Cu (space group Fm-3m), cleavage through a sheet of Bi on Cu sites in the (111) plane, 2.01 Bi per nm² or 1 per 9 primitive cells of the plane, neutral cell, cut between atomic planes 2.06 Å apart | PBEsol on rescaled r2SCAN geometries (remark: the same calculation in r2SCAN missed its lab check) | segregation energy per Bi atom from the bulk to the relaxed fracture surface (negative for an embrittler) -2.70 eV | change in relaxed work of separation ΔW_sep/W_sep,0 relative to the pure crystal -26.6 %
AlN (space group P6_3mc), (10-10) cleavage with Bi replacing N atoms at the fracture plane, hexagonal wurtzite, bismuth sheet concentration 1.62 atoms per nm² or 1 for every 4 primitive 2D cells, uncharged cell, split between atomic planes spaced 1.79 Å, each surface exposing both Al and N | r2SCAN (remark: not checked against measurements; may depend on the slab's thickness) | segregation energy per Bi atom from the bulk to the relaxed fracture surface (negative for an embrittler) -7.93 eV | change in relaxed work of separation ΔW_sep/W_sep,0 relative to the pure crystal -42.4 % | relaxed work of separation W_sep (both surfaces combined) 2.79 J/m^2